First-principles data

Hg₃AsS₄Cl [P6₃mc] / DFT (r2SCAN) / electrons per atom (filled shells, Hg 5d) 9.9 / band centre from the valence band top (filled shells, Hg 5d) -6.17 eV / electrons per atom (filled shells, As 4s) 1.8 / band centre from the valence band top (filled shells, As 4s) -10.17 eV / electrons per atom (filled shells, As 4p) 2.7 / electrons per atom (filled shells, S 3p) 4.7